First-principles data

- 2H-cadmium iodide, atomically thin sheet, thickness of 3 layers: rev-vdW-DF2 valence band maximum below the vacuum level 6.42 eV
- CaIn₂Ge₂ (#164), (112̄0) surface, 8.9-Å-thick slab: TM (remark: doubtful: it includes the strain energy of another functional's geometry) surface energy per unit area 0.79 J m-2
- LaZrTe₃ (#12), (110) surface, 7.8-Å-thick slab: r2SCAN+SOC (remark: doubtful: the gap is so narrow that the bands may be crossed or inverted) calculated electronic band gap 0.09 eV
- La₃Pt₂NiSn₃ (#189): HSE06 (remark: doubtful: it includes the strain energy of another functional's geometry) formation energy from the elements -1.08 eV per atom
- TiCu3Te3Se (R3m): BEEF-vdW density of states N(E) averaged over approximately E_F ± 0.4 eV 0.643 states/eV per atom
- BaAu₂Ga₂ (#129): r²SCAN density of states N(E) averaged over approximately E_F ± 0.4 eV 0.515 states/eV per atom
- orthorhombic TlO₄Cl (#62), (001) surface, 7.5-Å-thick slab: PBEsol valence band maximum below the vacuum level 7.41 eV
- SrCaCu2P2 (P-3m1), neutral Cu vacancy, 24-atom cell, from the pure elements: r2SCAN+rVV10 defect formation energy 0.63 eV
- Al₂BAs₃ (#119), Zn atom occupying a B lattice site, sublattice concentration 1/5: r²SCAN calculated widest band gap in the vicinity of the Fermi level 1.495 eV, calculated energy of the lowest unoccupied state relative to the highest occupied state 0.000 eV
- Ti₅Pd₃ (#123), neutral Pd vacancy defect (site 2 of 2), titanium-rich, 32 atoms/cell: r²SCAN defect formation energy 1.29 eV
- H₄FeO₂Br₂ (#12): r2SCAN+rVV10 max. atomic spin moment m_s 3.493 μB
- CeIrGe3 (I4mm), (100) surface, 4.4 Å film: HSE06 magnetic moment per atom 0.19 Bohr magnetons per atom
- Nb₁₄ZnSn (#123), neutral Nb vacancy defect (site 1 of 5), 32 atoms per supercell: HSE12s density of states N(E) averaged over approximately E_F ± 0.4 eV 0.863 states/eV per atom
- SrNiCu₂ (#166): HSE06 (remark: doubtful: it includes the strain energy of another functional's geometry) formation energy from the elements 0.01 eV per atom
- Ta₅Rh (#65), neutral Ta vacancy defect (next to 4 Rh and 4 Ta), 36 atoms per supercell: r²SCAN avg. 1NN radial relaxation around the defect (+ outward, − inward) 0.004 Å, greatest distance moved by any host atom 0.074 Å
- Zr2Pt3Se10 (C2/m): rVV10 (remark: doubtful: the gap is so narrow that the bands may be inverted) directional harmonic mean hole mass ⟨1/m_h*⟩⁻¹ 0.682 m0